BeSeTeZn (P3m1, #156)
functional: r2SCAN+D3(BJ)
computed energy band gap: 1.8 eV

strontium monoxide (P6₃/mmc, #194), P63/mmc before relaxation
functional: LDA
computed energy band gap: 2.6 eV
experiment: SrO (Fm-3m): band gap 5.8 eV